DFT results

ωB97X-D3(BJ) predicts that gaseous CaF2⁻ (doublet, anion of: calcium difluoride) has a Ca–F interatomic distance (central atom to ligand) of 2.058 Å and a F–Ca–F valence angle of 119 deg.